DFT results

[HSE06 on r2SCAN geometries] Si2N2O (Cmc21), sinoite structure, axes c < b < a, in shear on (100) along [001], other stresses relaxed (remark: the same calculation in r2SCAN missed its lab check): ideal shear strength (estimated at the r2SCAN peak strain) = 19.0 GPa
[GGA-PBEsol] cubic CoSi2 (Fm-3m), fluorite-type, (001)[110] shear at a fixed equitriaxial tension of 2 GPa, other stresses relaxed, stresses and strains counted from the hydrostatic state (remark: not checked against measurements; in r2SCAN an instability sets in before the peak): theoretical strength in shear τ_th (first local maximum of the Cauchy stress) = 24.5 GPa, shear strain (engineering) at peak stress = 35 %
[GGA-PBEsol] AlN (P63mc), ordered alloy with Y on 1 of 4 Al sites, wurtzite structure, neutral Al3YN4 cell of symmetry P3m1, Y fills whole (0001) planes, in shear on (10-10) along [-12-10], other stresses relaxed (remark: not checked against measurements; the cell distorts with no load, and only one orientation of that was followed; a plane has slipped, so the cell is no longer wurtzite; earlier instabilities weren't tested): theoretical strength in shear τ_th (first local maximum of the Cauchy stress) = 12.9 GPa, shear strain (engineering) at peak stress = 21 %, change in ideal shear strength relative to the pure host = -22.9 %
[RPBE] TaAl3 (I4/mmm), D022 structure, in shear on (001) along [010], other stresses relaxed (remark: the same calculation in r2SCAN missed its lab check; in r2SCAN an instability sets in before the peak): theoretical strength in shear τ_th (first local maximum of the Cauchy stress) = 16.0 GPa
[GGA-PBEsol] hexagonal CdS (P63mc), hexagonal wurtzite, shear plane (0001), shear direction [1-100], cell otherwise free to deform (remark: the same calculation in r2SCAN missed its lab check): theoretical strength in shear τ_th (first local maximum of the Cauchy stress) = 2.71 GPa